First-principles data

Q: What does r2SCAN+D3(BJ) give for a freestanding sheet of rhombohedral Th$_2$S$_2$SeH$_2$ (space group R$\bar{3}$m) (2L)?
A: The calculated band gap is 3.0 eV.

Task: estimate the HSEsol result for a film with its surfaces parallel to the (001) planes of Al$_8$RhIr$_2$ (~11 Å thick, indexed on the ordered crystal's axes, outermost Al replaced by Ga).
Answer: density of states within about 0.2 eV of the Fermi energy 0.169 states/eV per atom

Task: estimate the PBEsol+DMFT result for a neutral palladium-on-silicon antisite defect (next to 4 Co, 4 Pd and 1 Pt) in tetragonal PdPtCo$_2$Si$_2$ (space group P4mm) (supercell size: 24 atoms).
Answer: maximum PM-phase persistent d-shell moment 0.558 μB and maximum short-time (τ = 0) d-shell moment 1.454 μB

Task: estimate the DFT (PBEsol) result for hexagonal Ni$_3$Mg$_2$P (space group P6$_3$/mmc).
Answer: density of states within about 0.4 eV of the Fermi energy 0.504 states/eV per atom

Task: estimate the PET-OMat-S (machine-learned potential) result for lutetium replacing niobium in L12 Ru$_3$Nb (1 out of 8).
Answer: substitutional energy 0.7 eV

Q: What does DFT (PBEsol) give for the (110) surface of TiRh2Al3 (space group P4/mmm) (6.2 Å film)?
A: The surface energy is 2.0 J/m².

Task: estimate the DFT (r2SCAN) result for scandium replacing calcium in tetragonal In$_9$LaCa$_2$ (space group P4/mmm) (1 out of 4).
Answer: substitutional energy 0.0 eV

Q: What does DFT (r2SCAN) give for a neutral cadmium-site vacancy (site 3 of 5) in monoclinic Cd$_5$MgS$_4$Te$_2$ (space group Cm) (supercell size: 36 atoms)?
A: The average outward relaxation of the first-neighbor shell around the defect is -0.275 angstrom and the maximum change in position of a host atom is 0.578 angstrom.

Q: What does r2SCAN+rVV10 give for a neutral oxygen-site vacancy (site 2 of 2) in rhombohedral BiAlMg$_2$O$_6$ (space group R3) (40 atoms per supercell, pure elements as reference)?
A: The ΔE$_f$ is 2.1 eV.

Task: estimate the DFT (PBEsol) result for Ta4WTiC6 (space group P3m1).
Answer: density of states within about 0.4 eV of the Fermi energy 0.311 states/eV per atom

Q: What does DFT (PBEsol) give for trigonal MoRbTeO$_6$ (11$\bar{2}$0) (space group P312) (thickness t = 8.0 Å)?
A: The density of states within about 0.2 eV of the Fermi energy is 0.211 states/eV per atom.

Q: What does hybrid DFT (HSE06) give for tetragonal ScNaRb$_2$Br$_6$ (space group I4/m)?
A: The calculated max. energy gap near E$_F$ is 4.683 eV and the calculated ε(lowest unoccupied) − ε(highest occupied) is 4.683 eV.

Task: estimate the GAM result for Ti substituting for Al (next to 8 Al and 3 Mn) in gamma2-Mn5Al8 (space group R3m) (1 in 16) (remark: doubtful: it includes the strain energy of another functional's geometry).
Answer: substitutional energy -0.3 eV

Q: What does DFT (r2SCAN) give for tetragonal Ga$_5$MnZr (space group P4/mmm)?
A: The density of states within about 0.4 eV of the Fermi energy is 0.385 states/eV per atom, the spin polarization around the Fermi energy is -7.59 % and the largest atomic spin magnetic moment is 2.738 μB.

Q: What does r2SCAN+rVV10 give for the (100) surface of Ta2VO6 (space group P42/mnm) (4.8 Å film) (remark: not the ground state)?
A: The largest atomic spin magnetic moment is 2.188 μB.

Task: estimate the hybrid DFT (HSE06) result for tetragonal AlCsTe$_2$ (1 0 0) (space group I4/mcm) (thickness t = 4.5 Å).
Answer: calculated band gap 3.1 eV